Computed values

[r²SCAN] zeta-Nb₂O₅, Al on the Nb site, 1-in-8 replacement: total spin magnetic moment of the cell = 2 μB, largest on-site spin moment = 0.787 μB
[r2SCAN+rVV10] Cs₂PdI₂Br₄ (space group #139), S on the Br site, 1-in-16 replacement: total spin magnetic moment of the cell = 1 μB, largest on-site spin moment = 0.498 μB
[r2SCAN+D3(BJ)-ATM] monoclinic LaVO₄, In on the vanadium site, 1-in-4 replacement: total spin magnetic moment of the cell = 2 μB, largest on-site spin moment = 0.872 μB
[r²SCAN] cubic double perovskite Sr₂AlTaO₆, Cd on the Ta site, 1-in-4 replacement: total spin magnetic moment of the cell = 3 μB, largest on-site spin moment = 0.295 μB
[GGA-PBEsol] GaAlS₂Se (space group #8), Pb on the Al site, 1-in-6 replacement (remark: doubtful): total spin magnetic moment of the cell = 0.213 μB, largest on-site spin moment = 0.044 μB
[optB86b-vdW+U] orthorhombic CdP₂, Fe on the Cd site, 25% Fe doping: total spin magnetic moment of the cell = 4 μB, largest on-site spin moment = 3.562 μB
[r²SCAN] kyanite (Al2SiO5) (space group P-1), Cu substituting for Si (site 2 of 2), 1 in 8 (remark: doubtful: the cell isn't fully relaxed): total spin magnetic moment of the cell = 3 μB, largest on-site spin moment = 1.093 μB
[GGA-PBEsol] Cs₂LaLuS₄ (space group #164), Hf on the La site, 1-in-4 replacement (remark: doubtful): total spin magnetic moment of the cell = 0.333 μB, largest on-site spin moment = 0.050 μB
[AM05] Ba₃OS₂ (space group #164), neutral Ba vacancy (next to 3 O and 3 S), 24-atom host supercell (remark: doubtful: the moment doesn't fit the electron count, so bands are partly filled on this k-mesh): total spin magnetic moment of the cell = 1.833 μB, largest on-site spin moment = 0.257 μB
[r2SCAN+D3(BJ)] Sn₃ZnO₄ (space group #38), Ga on the Zn site (site 1 of 2), 1-in-4 replacement: total spin magnetic moment of the cell = 1 μB, largest on-site spin moment = 0.162 μB
[r2SCAN+rVV10] BaLa₂S₄ (space group #122), Rb on the Ba site, 1-in-4 replacement: total spin magnetic moment of the cell = 0.997 μB, largest on-site spin moment = 0.088 μB
[r²SCAN] Ba₃NiSb₂O₉ (space group #164), neutral Cu interstitial, 30-atom host supercell (remark: doubtful: the moment doesn't fit the electron count, so bands are partly filled on this k-mesh): total spin magnetic moment of the cell = 3.121 μB, largest on-site spin moment = 1.693 μB
[LDA] ordered In₀.₂₅Al₀.₇₅Te (space group #186), Si on the Al site (site 2 of 3), 1-in-18 replacement (remark: doubtful): total spin magnetic moment of the cell = 0.153 μB, largest on-site spin moment = 0.006 μB
[r2SCAN+D3(BJ)-ATM] SrGe₂O₅ (space group #15), Rb on the Sr site, 1-in-4 replacement: total spin magnetic moment of the cell = 1 μB, largest on-site spin moment = 0.668 μB
[vdW-DF2] RbKZnGe (space group #38), Sr on the K site, 1-in-8 replacement (remark: doubtful): total spin magnetic moment of the cell = 0.000 μB, largest on-site spin moment = 0.000 μB
[PBEsol+D3] Te₄O₉ (space group #148), Pb on the Te site (6-fold site), 1-in-8 replacement (remark: doubtful: the moment doesn't fit the electron count, so bands are partly filled on this k-mesh): total spin magnetic moment of the cell = 0.662 μB, largest on-site spin moment = 0.040 μB
[SCAN+rVV10] ZrVSi₂O₇ (space group #5), neutral native Zr interstitial, 33-atom host supercell: total spin magnetic moment of the cell = 7 μB, largest on-site spin moment = 2.622 μB
[r²SCAN] RbTe (space group #55), Ca on the Rb site, 1-in-16 replacement: total spin magnetic moment of the cell = 1 μB, largest on-site spin moment = 0.172 μB
[r²SCAN] ferroelectric LiNbO₃ (space group #161), In on the Li site, 1-in-8 replacement (remark: doubtful: the moment doesn't fit the electron count, so bands are partly filled on this k-mesh): total spin magnetic moment of the cell = 0.741 μB, largest on-site spin moment = 0.104 μB
[rev-vdW-DF2] MgAl2GeO6 (space group C2/c), Au substituting for Mg, 1 in 4: total spin magnetic moment of the cell = 1 μB, largest on-site spin moment = 0.488 μB
[r²SCAN] InGa₄NAs₄ (space group #8), neutral As antisite on the Ga site (site 4 of 4), 30-atom host supercell (remark: doubtful: the k-mesh, or the interpolation on it, may be too coarse): total spin magnetic moment of the cell = 0.222 μB, largest on-site spin moment = 0.023 μB
[r2SCAN+D3(BJ)] AgC4N3 (space group Ima2), Pb substituting for Ag, 1 in 4: total spin magnetic moment of the cell = 1 μB, largest on-site spin moment = 0.192 μB
[WC] cubic WO₃, Pt on the W site, 25% Pt doping: total spin magnetic moment of the cell = 2 μB, largest on-site spin moment = 0.512 μB
[mTASK] MnNiCl₆ (space group #162), neutral H interstitial, 24-atom host supercell: total spin magnetic moment of the cell = 16 μB, largest on-site spin moment = 4.010 μB
[r²SCAN] LaCoPoO₆ (space group #149), neutral native La interstitial, 27-atom host supercell (remark: doubtful): total spin magnetic moment of the cell = 1 μB, largest on-site spin moment = 0.095 μB
[r²SCAN] K₂PtTe₂ (space group #12), Sb on the Te site, 1-in-14 replacement: total spin magnetic moment of the cell = 1 μB, largest on-site spin moment = 0.241 μB
[mBJ] ordered Sn₀.₅Si₂.₅N₄ (space group #6), neutral N vacancy (site 4 of 8), 28-atom host supercell: total spin magnetic moment of the cell = 1 μB, largest on-site spin moment = 0.223 μB
[rVV10] gamma-H₄NI, S on the I site, 1-in-8 replacement: total spin magnetic moment of the cell = 1 μB, largest on-site spin moment = 0.479 μB
[HSE06] PdCuF₆ (space group #148), Ni on the Cu site, 1-in-4 replacement: total spin magnetic moment of the cell = 5 μB, largest on-site spin moment = 1.799 μB
[LDA] SrTiP₂O₈ (space group #15), Cl on the O site (site 4 of 4), 6.25% Cl doping (remark: doubtful): total spin magnetic moment of the cell = 0.343 μB, largest on-site spin moment = 0.303 μB
[HISS] YFe2O4 (space group P2/m), Ga substituting for Fe, 1 in 8: total spin magnetic moment of the cell = 5 μB
[optB86b-vdW] beta-Sr2SiO4 (space group P21/c), Rh substituting for Sr (17-fold site), 1 in 8: total spin magnetic moment of the cell = 3 μB, largest on-site spin moment = 2.180 μB